Computed values

At the HSE06 level, the Ge_Al–Mg_Al complex in w-AlN (charge +1, spin 1/2, about Cs symmetry, nucleus: Al with 4 N at 1.87 to 1.91 Å, 1.91 Å from the atom with the most spin, mean of 2 alike) shows a quadrupole coupling eQVzz/h of ²⁷Al of 5.88 MHz, a field-gradient asymmetry η of 0.43, a net spin on the atom (in its Voronoi cell) of -0.004 electrons, a net s spin on the atom (in its PAW sphere) of -0.003 electrons, a net p spin on the atom (in its PAW sphere) of -0.005 electrons and a net d spin on the atom (in its PAW sphere) of 0.004 electrons. At the r²SCAN molecular dynamics level, the recoil ejection of Ti from the surface of initially bare TiN(100), then modified (N replaced by 3 F: 1.4 per nm²) (kick along the outward normal to the Ti atom, which has 4 Ti-N and 1 Ti-F bonds to the surface and lies 2.04 Å below the highest atom, 0.71 nm² cell at 0 K, one trajectory after a recoil of 9.235 eV) shows a force pulling the Ti back (at 8.86 fs) of 3.14 eV/Å, a force pulling the Ti back (at 18.52 fs) of 2.65 eV/Å, a force pulling the Ti back (at 27.3 fs) of 3.40 eV/Å, a force pulling the Ti back (at 39.45 fs) of 2.96 eV/Å, a force pulling the Ti back (at 54.19 fs) of 1.83 eV/Å and a force pulling the Ti back (at 68.17 fs) of 1.00 eV/Å. At the LAK with a full core hole on r²SCAN geometries level, an O atom (neighbours Ga at 1.82 Å (which has 4 O), Ga at 1.83 Å (4 O), Zn at 2.02 Å (5 O)) in amorphous Ga-Zn mixed oxide with a molar Ga-to-Zn ratio of 5:1 (no defects, quench #3, broadening = 1 eV, energy calibrated to expt. ZnO peak) (remark: such values missed their lab check; a learned potential made the glass) shows an onset of the O K-edge absorption (where the cross-section reaches 0.25 Mb) of 532.74 eV, a centroid of the O K-edge absorption (over 528 to 548 eV) of 538.43 eV, a peak energy of the O K-edge absorption (1st of 2 peaks) of 534.5 eV and a peak energy of the O K-edge absorption (2nd of 2 peaks) of 543.1 eV. At the HSE06 on r²SCAN+rVV10 geometries level, wurtzite AlN alloyed with B and Lu at 4.17% and 4.17% of the cation sites, respectively (no applied stress, one quasirandom Al44B2Lu2N48 supercell, lowest-energy route found for polarity inversion of 48 f.u., path unconstrained) (remark: not checked against measurements) shows a switching barrier of 76.8 meV per formula unit. According to HSE06 on r²SCAN geometries, an In atom (bonded to 5 O; 3.66 Å from the defect) at interstitial H (charge +1; as a hydroxyl; nearest metals In at 2.6 Å, In at 2.6 Å, In at 2.6 Å, In at 2.7 Å and In at 2.8 Å) in amorphous In2O3 (remark: such values missed their lab check, which had only other elements; a learned potential made the glass) has a quadrupole coupling C_Q of ¹¹⁵In of -231 MHz. At the PBEsol level, the point defect O_S in 2H-MoS2 (2H polytype, at the measured lattice, charge 0, C3v symmetry, local vibrational mode: the 2nd highest of 3, 2-fold degenerate) (remark: may lie within the host's longitudinal optical band) shows a harmonic wavenumber of 483 cm-1. At the PBEsol level, amorphous Ti24W36N40 (melt-quenched) (remark: its elements have begun to separate, so it may depend on the cell's size; a learned potential made the glass) shows a typical distance from Ti to the nearest Ti of 2.84 Å, a typical distance from Ti to the nearest W of 2.79 Å, a typical distance from Ti to the nearest N of 1.98 Å, a typical distance from W to the nearest W of 2.65 Å, a typical distance from W to the nearest N of 2.05 Å and a typical distance from N to the nearest N of 2.69 Å. According to PBEsol + defect scattering theory, an added Hf atom in Al3Hf [I4/mmm] (having taken the site of one Al, which it pushed off, D022 structure) (remark: not checked against measurements; less reliable, as a host atom has left its site) has a residual resistivity in the dilute limit (averaged over directions) of 19.7 μΩ cm per at.%. At the LAK on r²SCAN geometries level, an O atom (bonded to 1 In and 2 Ga; 3.02 Å from the defect) at interstitial H (charge -1; as H on metal; nearest metals Ga at 1.6 Å, Ga at 2.3 Å, Ga at 2.4 Å, Ga at 2.8 Å and Ga at 3.0 Å) in amorphous In-Ga mixed oxide with a molar In-to-Ga ratio of 1:5 (remark: such values missed their lab check; a learned potential made the glass; usually not the lowest form at this charge) shows a quadrupole coupling C_Q of ¹⁷O of 4.25 MHz. According to ωB97M-V/C-PCM//B3LYP-D4, the aqueous cleavage of the Si-O bond of Si(SiH3)3-OH (a cluster model of silicon) by OH⁻ (with 3 extra explicit water molecules and 1 M etchant, via an associative route) (remark: this method missed its lab check; the change with temperature is unreliable) has a log10 of the Eyring rate per bond in s⁻¹ (80 °C, 1 mol/L of etchant) of 4.5. At the BEEF-vdW on rev-vdW-DF2 geometries level, an ordered monolayer of the carboxylic acid C5H10O2 (R-COOH → RCOO* + ½ H2, R = butyl) on clean Ti(0001) (Γ = 4.49 molecules nm⁻², 1/cell) (remark: not checked against measurements; r2SCAN+rVV10's magnetism here may be an artefact; a carboxylate has bent over, and binds through its carbon too; without spin, though the layer may be magnetic) shows a reaction energy per molecule (from the uncoated surface and the gas, negative if favourable) of -4.53 eV. According to optB88-vdW//rev-vdW-DF2, the reaction MoOCl4* → MoCl4* + O* on Mo(321) precovered with 10.8 NH per nm² (1.11 nm² cell) (remark: the same calculation in rev-vdW-DF2 missed its lab check on clean surfaces' barriers; the layer rearranges into a higher form than its reference, and a lower one may exist; only an estimate, as no saddle converged; the clean surface's value is doubtful) has an energy of the transition state less that on the clean surface, both relative to the gas of 3.31 eV. At the r²SCAN level, an O atom (bonded to 3 Ga; 2.73 Å from the defect) at an O vacancy (charge +2; the missing O was bonded to 1 In and 3 Ga; nearest metals Ga at 2.2 Å, Ga at 2.3 Å, Ga at 2.3 Å, In at 2.7 Å and Ga at 3.0 Å) in amorphous In-Ga mixed oxide with a molar In-to-Ga ratio of 1:1 (remark: such values missed their lab check; a learned potential made the glass) shows a quadrupole coupling C_Q of ¹⁷O of 6.13 MHz and a field-gradient asymmetry η of 0.19. At the r²SCAN + Kubo-Greenwood on PBEsol geometries level, In randomly substituted for Ir in Ir [Fm-3m] (mean over directions with stationary atoms, 12.0 defects for every 100 sites of the host lattice) shows a residual resistivity of 56.2 μΩ cm and a residual resistivity per defect concentration of 4.7 μΩ cm per % of sites. According to r²SCAN+rVV10, (0001)-oriented wurtzite Al0.67Sc0.33N between shorted (111)-oriented platinum electrodes (8 cation planes thick, ordered alloy with zigzag chains of the rarer cation, fcc Pt strained to fit the film, abrupt single-domain model, with Hf in place of all the outermost cations at its top interface, polarized toward the top interface) (remark: not checked against measurements) has an out-of-plane zero-field polarization of the structure in the film's middle (counted from the layered hexagonal structure) of 100.5 μC/cm², an electric displacement field in the film's middle of 98.8 μC/cm², an out-of-plane strain in the film's middle (relative to the bulk at the same in-plane lattice) of -0.6 % and a mean out-of-plane polar cation-anion offset in the bulk of 0.50 Å. According to r²SCAN, an O atom (bonded to 4 Zn; 3.27 Å from the defect) at an O vacancy (charge 0; the missing O was bonded to 4 Zn; nearest metals Zn at 1.7 Å, Zn at 1.8 Å, Zn at 1.9 Å, Zn at 2.1 Å and Zn at 3.2 Å) in amorphous In-Zn mixed oxide with a molar In-to-Zn ratio of 1:5 (remark: such values missed their lab check; a learned potential made the glass; it may ionize in a larger cell; the sign means little, as η is near 1) has a quadrupole coupling C_Q of ¹⁷O of -1.89 MHz and a field-gradient asymmetry η of 0.96. According to TASK, N-decorated O vacancy near the interface of amorphous SiO2 on amorphous InGaZnO4 (1.2 angstroms inside the InGaZnO4 (amorphous) from interface 2) (remark: one site in one model; one charge is only metastable; the defect moves or rebonds away from this site; includes a wider rearrangement of the stack; an unsure charge correction; its depth differs with its charge; the same calculation in HSE06 missed its lab check) has a transition level above valence band of amorphous InGaZnO4 (+4/+3) of 3.55 eV. At the rev-vdW-DF2 level, an ordered monolayer of the alcohol C4H10O (R-OH → RO* + H*, R = butyl, H* on a surface anion) on clean rutile SnO2(110) (Γ = 4.66 molecules nm⁻², 2/cell) (remark: this kind of calculation missed its lab check; sensitive to the slab's thickness; such changes were mostly too negative; protons moved, so the layer isn't quite the equation's product) shows a change in work function on coating (the step in the vacuum level, with no band bending) of -2.18 eV. At the r²SCAN+rVV10 level, Hf0.5Zr0.5O2 (polar orthorhombic, No. 29) doped with Y on 6.25% of cation sites and H on 3.12% of anion sites (zero external stress, single Hf15Zr15Y2O62H2 SQS cell, concerted ferroelectric switching by O migration across the cation layers via Pbcm) (remark: this method missed its lab check; real films switch at far lower fields) shows an intrinsic coercive field from the path's steepest slope (forward) of 14.9 MV/cm and an intrinsic coercive field from the path's steepest slope (backward) of 14.7 MV/cm. At the r²SCAN molecular dynamics level, one impact of a neutral 25 eV Ar atom on (101) face of α-cristobalite SiO2, hydroxylated with 4.9 single silanols per nm², then loaded with 2.5 HF per nm² (normal incidence, aimed 0.1 Å from the highest Si atom, on a line passing 0.65 Å from an F 0.4 Å above the top and 0.10 Å from an Si 1.1 Å below the top, slab at 0 K, depths below the host's highest atom, negative above it) (remark: the total energy wasn't well conserved; one trajectory, not a mean) shows a kinetic energy of the slab (at 562.6 fs) of 2.71 eV. According to HSE06 at r²SCAN's lattice, the N_P–O_P complex in zinc blende InP [F-43m] (q = -1, point group C1, approximately Cs) has a mean distance from O to 3 In neighbours (for the defect's O, 64-site cell, one k-point) of 2.176 Å and a mean distance from N to 3 In neighbours (for the defect's N, 64-site cell, one k-point) of 2.207 Å. According to DD-PBE0 on HSE06 geometries, the point defect Pt_Ti in tetragonal TiSrO3 (charge -1, spin 1/2, about C1 symmetry, nucleus: Pt with 6 O at 2.00 to 2.17 Å, part of the defect and with the most spin) (remark: transition-metal guests' couplings missed their lab check; some of the distortion may be the host's own; the orbital term is left out, and may be large) has an axial ¹⁹⁵Pt hyperfine coupling b (A∥ = a + 2b) of 248 MHz. At the r²SCAN level, cleavage on the (0001) plane of Sc [P63/mmc] (cut between atomic planes 2.59 Å apart) (remark: a lower, probably false magnetic state was set aside) shows a traction (at a rigid opening of 0.15 Å) of 4.58 GPa, a traction (at a rigid opening of 0.3 Å) of 7.27 GPa, a traction (at a rigid opening of 0.45 Å) of 8.62 GPa, a traction (at a rigid opening of 0.6 Å) of 9.97 GPa, a traction (at a rigid opening of 0.8 Å) of 11.2 GPa and a traction (at a rigid opening of 0.95 Å) of 11.5 GPa. According to r²SCAN+rVV10, the etch step (*Si)2(*SiH)Si• + IF5(g) → (*Si)2(*SiH)SiF + IF4(g) (the dangling bond taking F from IF5) on hydrogen-passivated Si(100)-2×1 surface with one hydrogen atom on each dimer atom (cell area 1.18 nm²) has a zero-point correction to the activation barrier (from the adsorbed state) of -0.06 eV, a zero-point correction to the transition-state energy (relative to the separated reactants) of -0.05 eV and a zero-point correction to the adsorption energy before reaction of 0.01 eV. At the G0W0@ωB97X-D3(BJ)//ωB97X-D3(BJ) level, gaseous Pt(OH)(dmap) (name: (1-dimethylamino-2-propoxo)(hydroxo)platinum) (remark: not checked against measurements) shows a binding energy of occupied level 13 (counted from the highest, with levels of like energy grouped) of 15.0 eV, a binding energy of occupied level 14 (counted from the highest, with levels of like energy grouped) of 15.2 eV, a binding energy of occupied level 15 (counted from the highest, with levels of like energy grouped) of 15.4 eV, a binding energy of occupied level 16 (counted from the highest, with levels of like energy grouped) of 15.9 eV, a binding energy of occupied level 17 (counted from the highest, with levels of like energy grouped) of 16.7 eV and a binding energy of occupied level 18 (counted from the highest, with levels of like energy grouped) of 17.2 eV. According to LDA on r²SCAN+rVV10 geometries, an M-phase (P21/c) Hf0.5Zr0.5O2 (001) film with 6 layers of metal ions and vacuum on both sides (Hf and Zr in alternate planes, 2×1 cell, bare, doped with 1 Ca for Hf and 1 O vacancy per 53 Å² cell, dopants in the outermost cation layer at the face with the lower vacuum level before doping) (remark: not checked against measurements) has a solution energy (taking up rock-salt CaO and giving off monoclinic HfO2) of -1.209 eV per Ca and a change on doping in the vacuum-level step (face with the higher vacuum level before doping minus face with the lower vacuum level before doping) of 0.91 eV. At the HSE06 level, S-decorated O vacancy near the interface of amorphous Al2O3 on amorphous InGaZnO4 (0.2 angstroms inside the InGaZnO4 (amorphous) from interface 1) (remark: one site in one model; a metastable level; its depth differs with its charge; this method missed its lab check) shows a transition level above valence band of amorphous InGaZnO4 (+3/+2) of 1.26 eV. According to PBEsol, Cl diffusion along the Σ9 (221)[1-10] STGB in fcc Cu (remark: the same calculation in r2SCAN missed its lab check) has a segregation energy from its most stable site in bulk Cu (negative if bound) of -0.69 eV. At the r²SCAN+rVV10//rev-vdW-DF2 level, the reaction Al(CH3O)(CH3)2* → Al(CH3)2* + CH3O* on Al-terminated D0₂₃-ZrAl3(110) (remark: this method puts whole depositions too far uphill) shows a reaction energy (each species adsorbed separately) of 0.18 eV. According to LAK on r²SCAN geometries, an O atom (bonded to 1 In and 2 Zn; to 2 In and 2 Zn without the defect; 1.74 Å from the defect) at an O vacancy holding two H (charge +2; as one H on metal and a hydroxyl; the missing O was bonded to 2 In and 1 Ga; nearest metals Ga at 1.8 Å, In at 2.3 Å, In at 2.4 Å, Zn at 3.4 Å and Zn at 3.7 Å) in amorphous multicomponent oxide with In, Ga and Zn cations in a mole ratio of 5:1:6 (remark: such values missed their lab check; a learned potential made the glass) has a quadrupole coupling C_Q of ¹⁷O of 3.29 MHz. According to PBEsol, N diffusion along the Σ9 (114)[1-10] symmetric tilt grain boundary in bcc W (remark: the same calculation in r2SCAN missed its lab check) has an activation energy including any defect formation (along [1-10]) of 1.01 eV, an activation energy including any defect formation (along [22-1]) of 2.99 eV, an activation energy in the easiest direction minus the bulk's of 0.25 eV and an activation energy in the easiest direction minus the bulk's, plus the segregation energy of -2.28 eV. At the r²SCAN+rVV10 + harmonic transition-state theory on rescaled r²SCAN geometries and vibrations level, S diffusing interstitially in TiSi [Pnma] (parallel to [010], where diffusion is fastest) (remark: not checked against measurements; most of the impurity would be trapped at vacancies, so a measured diffusivity would be lower) shows a log10 of the diffusivity in m²/s (100 °C) of -26.6, a log10 of the diffusivity in m²/s (400 °C) of -17.6, a log10 of the diffusivity in m²/s (800 °C) of -13.4, an activation energy of diffusion (Arrhenius slope at 400 °C) of 1.50 eV and a log10 of the diffusion prefactor D0 in m²/s (400 °C) of -6.3.